Crystal; Space group; Method; Result
Ge₃SbTe₄Y₈; R3̄m; r2SCAN+rVV10; "ωp 2.71 eV; rms electron group velocity at EF 6.95 ×10⁵ m/s; ρλ 46.6 ×10⁻¹⁶ Ω m²; ħω_p,min 2.61 eV; largest principal plasma frequency 2.76 eV; product of bulk resistivity and mean free path (ρ0λ) along the optimal axis 45.4 ×10⁻¹⁶ Ω m²"
Cu₃F₃O₄P; R3; HSE06; calculated bandgap energy 4.03 eV